Relaxed structures from a DFT study of Si2H6 adsorbed on Rh(111) precovered with 9.9 F per nm²

They can include metastable forms and reference structures, such as a clean host or a free molecule. Learned potentials proposed many of the starting structures, and made any amorphous part.

A slab (F10H6Rh64Si2), relaxed in rev-vdW-DF2 with the first 32 atoms held:
82
Lattice="10.7803 0 0 -5.3901 9.336 0 0 0 25" pbc="T T F"
Rh 0 1.556 6
Rh 2.695 1.556 6
Rh 5.39 1.556 6
Rh 8.085 1.556 6
Rh -1.347 3.89 6
Rh 1.347 3.89 6
Rh 4.043 3.89 6
Rh 6.738 3.89 6
Rh -2.695 6.224 6
Rh 0 6.224 6
Rh 2.695 6.224 6
Rh 5.39 6.224 6
Rh -4.043 8.558 6
Rh -1.348 8.558 6
Rh 1.348 8.558 6
Rh 4.043 8.558 6
Rh 1.347 0.778 8.2
Rh 4.043 0.778 8.2
Rh 6.738 0.778 8.2
Rh 9.433 0.778 8.2
Rh 0 3.112 8.2
Rh 2.695 3.112 8.2
Rh 5.39 3.112 8.2
Rh 8.085 3.112 8.2
Rh -1.347 5.446 8.2
Rh 1.347 5.446 8.2
Rh 4.043 5.446 8.2
Rh 6.738 5.446 8.2
Rh -2.695 7.78 8.2
Rh 0 7.78 8.2
Rh 2.695 7.78 8.2
Rh 5.39 7.78 8.2
Rh 9.425 2.336 10.339
Rh 8.079 4.668 10.344
Rh -0.005 0.009 10.409
Rh 2.691 0.005 10.375
Rh 5.387 0.001 10.376
Rh 8.07 0.001 10.386
Rh 1.332 2.339 10.386
Rh 4.046 2.317 10.395
Rh 6.749 2.337 10.421
Rh 5.386 4.639 10.378
Rh -0.024 4.659 10.381
Rh 2.67 4.655 10.412
Rh -4.019 7.007 10.385
Rh -1.342 7.002 10.38
Rh 1.322 6.99 10.4
Rh 4.038 6.994 10.421
Rh 8.1 1.533 12.528
Rh 0.027 1.552 12.522
Rh 1.352 3.848 12.536
Rh -1.375 3.893 12.492
Rh 4.027 3.875 12.538
Rh 6.698 3.916 12.544
Rh 5.419 6.212 12.499
Rh -2.676 6.263 12.515
Rh 1.332 8.549 12.523
Rh -4.04 8.554 12.532
Rh 2.699 1.557 12.633
Rh 5.42 1.568 12.636
Rh 2.739 6.226 12.563
Rh -0.05 6.262 12.556
Rh 4.08 8.501 12.57
Rh -1.345 8.575 12.62
H 6.593 1.7 13.88
F 9.29 0.684 14.109
F 1.367 5.511 14.064
H 2.324 1.806 14.192
F 0.32 2.909 14.178
F 8.24 3.345 14.151
F 6.304 5.358 14.169
F -1.448 5.954 14.202
F 3.687 7.179 14.196
H -1.336 8.258 14.232
F 1.259 8.429 14.45
F 3.8 3.983 14.458
F -4.202 8.467 14.462
Si 3.607 0.587 14.614
Si 5.584 1.687 15.244
H 5.517 3.092 15.704
H 2.802 0.147 15.791
H 6.522 0.829 16.012

A slab (F10H6Rh64Si2), relaxed in rev-vdW-DF2 with the first 32 atoms held:
82
Lattice="10.7803 0 0 -5.3901 9.336 0 0 0 25" pbc="T T F"
Rh 0 1.556 6
Rh 2.695 1.556 6
Rh 5.39 1.556 6
Rh 8.085 1.556 6
Rh -1.347 3.89 6
Rh 1.347 3.89 6
Rh 4.043 3.89 6
Rh 6.738 3.89 6
Rh -2.695 6.224 6
Rh 0 6.224 6
Rh 2.695 6.224 6
Rh 5.39 6.224 6
Rh -4.043 8.558 6
Rh -1.348 8.558 6
Rh 1.348 8.558 6
Rh 4.043 8.558 6
Rh 1.347 0.778 8.2
Rh 4.043 0.778 8.2
Rh 6.738 0.778 8.2
Rh 9.433 0.778 8.2
Rh 0 3.112 8.2
Rh 2.695 3.112 8.2
Rh 5.39 3.112 8.2
Rh 8.085 3.112 8.2
Rh -1.347 5.446 8.2
Rh 1.347 5.446 8.2
Rh 4.043 5.446 8.2
Rh 6.738 5.446 8.2
Rh -2.695 7.78 8.2
Rh 0 7.78 8.2
Rh 2.695 7.78 8.2
Rh 5.39 7.78 8.2
Rh 1.344 2.336 10.347
Rh 4.033 2.336 10.345
Rh 0.001 0.01 10.425
Rh 2.695 0.024 10.366
Rh -1.34 2.331 10.415
Rh 6.728 2.309 10.381
Rh -2.691 4.674 10.415
Rh 0.023 4.66 10.387
Rh 2.692 4.658 10.413
Rh 5.368 4.681 10.371
Rh -4.032 7.027 10.404
Rh -1.338 7.025 10.392
Rh 1.376 6.992 10.379
Rh 4.039 7.018 10.395
Rh -0.002 9.324 10.38
Rh 2.712 9.328 10.386
Rh 5.398 1.542 12.504
Rh 2.69 1.57 12.489
Rh 8.064 1.553 12.544
Rh 1.344 3.925 12.531
Rh 4.079 3.92 12.528
Rh 6.72 3.879 12.506
Rh 5.395 6.24 12.524
Rh -4.066 8.545 12.537
Rh -1.32 8.577 12.529
Rh -0.041 1.54 12.561
Rh -1.414 3.909 12.553
Rh -2.71 6.179 12.554
Rh -0.013 6.22 12.604
Rh 1.35 8.585 12.604
Rh 4.018 8.553 12.561
Rh 2.697 6.222 12.658
F 1.079 0.614 14.13
F 2.661 3.091 14.098
F -0.089 3.154 14.1
F 5.485 3.486 14.148
H 3.425 5.625 14.086
F -2.685 7.724 14.094
F 4.36 0.751 14.167
F -2.388 4.861 14.234
H -0.291 5.908 14.171
H 1.497 9.024 14.159
F 5.63 6.263 14.436
F 8.004 1.743 14.456
F 3.998 8.569 14.486
Si 0.714 7.403 14.56
Si 2.524 6.172 15.344
H -0.261 7.955 15.544
H 2.031 4.865 15.859
H 3.556 6.835 16.171

A slab (F10H6Rh64Si2), relaxed in rev-vdW-DF2 with the first 32 atoms held:
82
Lattice="10.7803 0 0 -5.3901 9.336 0 0 0 25" pbc="T T F"
Rh 0 1.556 6
Rh 2.695 1.556 6
Rh 5.39 1.556 6
Rh 8.085 1.556 6
Rh -1.347 3.89 6
Rh 1.347 3.89 6
Rh 4.043 3.89 6
Rh 6.738 3.89 6
Rh -2.695 6.224 6
Rh 0 6.224 6
Rh 2.695 6.224 6
Rh 5.39 6.224 6
Rh -4.043 8.558 6
Rh -1.348 8.558 6
Rh 1.348 8.558 6
Rh 4.043 8.558 6
Rh 1.347 0.778 8.2
Rh 4.043 0.778 8.2
Rh 6.738 0.778 8.2
Rh 9.433 0.778 8.2
Rh 0 3.112 8.2
Rh 2.695 3.112 8.2
Rh 5.39 3.112 8.2
Rh 8.085 3.112 8.2
Rh -1.347 5.446 8.2
Rh 1.347 5.446 8.2
Rh 4.043 5.446 8.2
Rh 6.738 5.446 8.2
Rh -2.695 7.78 8.2
Rh 0 7.78 8.2
Rh 2.695 7.78 8.2
Rh 5.39 7.78 8.2
Rh 4.035 7.004 10.348
Rh 2.702 0.003 10.415
Rh 5.42 0.009 10.38
Rh 10.763 0.015 10.373
Rh 6.752 2.342 10.415
Rh -1.359 2.352 10.4
Rh 1.338 2.356 10.378
Rh 4.065 2.355 10.377
Rh -0.003 4.672 10.418
Rh 2.694 4.686 10.364
Rh 5.385 4.67 10.4
Rh 8.092 4.653 10.402
Rh -1.341 6.984 10.381
Rh 1.354 7 10.361
Rh 6.734 6.98 10.375
Rh 2.7 9.334 10.408
Rh 2.699 1.526 12.509
Rh 0.025 1.559 12.53
Rh 5.386 1.554 12.53
Rh 1.325 3.864 12.534
Rh 4.07 3.864 12.529
Rh -2.697 6.245 12.533
Rh 2.69 6.231 12.497
Rh 5.416 6.234 12.51
Rh -4.013 8.579 12.517
Rh -1.377 8.574 12.512
Rh 1.337 8.604 12.529
Rh 4.08 8.589 12.525
Rh -1.371 3.882 12.568
Rh -0.044 6.217 12.554
Rh 8.078 1.567 12.673
Rh 6.737 3.882 12.669
H 8.833 0.964 14.002
H 6.58 4.832 14.001
F 2.738 2.889 14.101
F 1.111 5.295 14.116
F 4.121 5.429 14.107
F -0.202 7.885 14.103
F 2.649 7.852 14.101
F 5.577 8.005 14.13
F 5.103 1.382 14.446
F 0.281 1.53 14.44
F -2.663 6.529 14.442
F -1.346 3.92 14.498
Si 7.843 1.633 15.247
Si 6.661 3.656 15.251
H 7.058 0.442 15.66
H 5.236 3.554 15.655
H 9.114 1.759 16.014
H 7.391 4.701 16.023

A slab (F10H6Rh64Si2), relaxed in rev-vdW-DF2 with the first 32 atoms held:
82
Lattice="10.7803 0 0 -5.3901 9.336 0 0 0 25" pbc="T T F"
Rh 0 1.556 6
Rh 2.695 1.556 6
Rh 5.39 1.556 6
Rh 8.085 1.556 6
Rh -1.347 3.89 6
Rh 1.347 3.89 6
Rh 4.043 3.89 6
Rh 6.738 3.89 6
Rh -2.695 6.224 6
Rh 0 6.224 6
Rh 2.695 6.224 6
Rh 5.39 6.224 6
Rh -4.043 8.558 6
Rh -1.348 8.558 6
Rh 1.348 8.558 6
Rh 4.043 8.558 6
Rh 1.347 0.778 8.2
Rh 4.043 0.778 8.2
Rh 6.738 0.778 8.2
Rh 9.433 0.778 8.2
Rh 0 3.112 8.2
Rh 2.695 3.112 8.2
Rh 5.39 3.112 8.2
Rh 8.085 3.112 8.2
Rh -1.347 5.446 8.2
Rh 1.347 5.446 8.2
Rh 4.043 5.446 8.2
Rh 6.738 5.446 8.2
Rh -2.695 7.78 8.2
Rh 0 7.78 8.2
Rh 2.695 7.78 8.2
Rh 5.39 7.78 8.2
Rh 5.389 0.004 10.353
Rh 8.084 0 10.416
Rh 10.777 0.001 10.396
Rh -1.349 2.339 10.373
Rh 1.342 2.334 10.374
Rh 4.035 2.332 10.379
Rh 6.739 2.332 10.379
Rh -2.698 4.676 10.365
Rh -0.003 4.666 10.45
Rh 2.695 4.68 10.361
Rh 5.388 4.674 10.435
Rh -4.041 7.013 10.384
Rh -1.35 6.992 10.36
Rh 1.344 6.997 10.356
Rh 4.04 7.015 10.383
Rh -2.697 9.328 10.4
Rh 2.712 1.514 12.529
Rh 8.059 1.518 12.545
Rh 0.003 1.579 12.516
Rh 5.384 1.573 12.527
Rh 4.053 3.904 12.535
Rh 6.701 3.909 12.518
Rh -2.697 6.217 12.533
Rh 2.701 6.224 12.523
Rh 5.392 6.208 12.533
Rh -1.34 8.555 12.493
Rh 1.33 8.559 12.502
Rh -1.334 3.906 12.585
Rh 1.369 3.905 12.566
Rh 0.008 6.217 12.562
Rh -3.99 8.561 12.568
Rh 3.997 8.563 12.572
H -0.16 4.63 13.795
F 7.926 3.23 14.104
F 2.807 3.402 14.137
F 5.359 7.599 14.105
F -0.016 7.866 14.089
F 8.437 0.207 14.208
F 2.324 0.274 14.207
F 5.384 1.543 14.444
F -0.021 1.762 14.432
F 2.598 6.32 14.443
F -2.657 6.246 14.466
Si -0.164 4.644 15.538
H 1.167 4.006 15.717
H -0.082 6.119 15.711
H 8.78 2.136 16.416
H 7.57 4.325 16.54
Si -1.928 3.594 16.673
H -1.367 3.835 18.048

A slab (F10H6Rh64Si2), relaxed in rev-vdW-DF2 with the first 32 atoms held:
82
Lattice="10.7803 0 0 -5.3901 9.336 0 0 0 27.5" pbc="T T F"
Rh 0 1.556 6
Rh 2.695 1.556 6
Rh 5.39 1.556 6
Rh 8.085 1.556 6
Rh -1.347 3.89 6
Rh 1.347 3.89 6
Rh 4.043 3.89 6
Rh 6.738 3.89 6
Rh -2.695 6.224 6
Rh 0 6.224 6
Rh 2.695 6.224 6
Rh 5.39 6.224 6
Rh -4.043 8.558 6
Rh -1.348 8.558 6
Rh 1.348 8.558 6
Rh 4.043 8.558 6
Rh 1.347 0.778 8.2
Rh 4.043 0.778 8.2
Rh 6.738 0.778 8.2
Rh 9.433 0.778 8.2
Rh 0 3.112 8.2
Rh 2.695 3.112 8.2
Rh 5.39 3.112 8.2
Rh 8.085 3.112 8.2
Rh -1.347 5.446 8.2
Rh 1.347 5.446 8.2
Rh 4.043 5.446 8.2
Rh 6.738 5.446 8.2
Rh -2.695 7.78 8.2
Rh 0 7.78 8.2
Rh 2.695 7.78 8.2
Rh 5.39 7.78 8.2
Rh 9.424 2.337 10.345
Rh 2.706 0.001 10.396
Rh 5.397 0.006 10.358
Rh 1.331 2.327 10.392
Rh 4.029 2.323 10.391
Rh 6.735 2.321 10.387
Rh -2.691 4.673 10.395
Rh 0.003 4.676 10.409
Rh 2.679 4.663 10.388
Rh 5.385 4.664 10.437
Rh -4.04 7.006 10.394
Rh -1.353 6.999 10.354
Rh 1.352 7.007 10.353
Rh 4.032 7.009 10.39
Rh 5.387 9.333 10.35
Rh 8.09 0.003 10.455
Rh -0.02 1.548 12.485
Rh 5.385 1.552 12.544
Rh -1.333 3.93 12.534
Rh 4.051 3.897 12.531
Rh 6.709 3.908 12.539
Rh -2.705 6.223 12.544
Rh -0.009 6.24 12.513
Rh 2.686 6.223 12.529
Rh -4.002 8.559 12.522
Rh -1.34 8.552 12.506
Rh 1.346 8.561 12.544
Rh 2.711 1.509 12.562
Rh 8.034 1.567 12.564
Rh 1.326 3.927 12.572
Rh 5.392 6.199 12.551
Rh 4.026 8.507 12.573
F 9.561 0.863 14.11
F 2.854 3.259 14.113
F -0.015 7.793 14.084
F 1.896 0.377 14.206
F 7.704 3.074 14.151
F -0.064 3.795 14.202
F 5.093 7.437 14.172
F 2.477 6.227 14.435
F 5.279 1.423 14.456
F -2.624 6.299 14.456
H 2.098 8.757 15.756
H 7.704 1.684 16.646
Si 7.919 0.237 16.937
H 3.971 9.313 17.214
H -0.216 9.021 18.48
Si 1.235 8.95 18.822
H 1.588 7.561 19.232
H 6.928 0.556 19.939
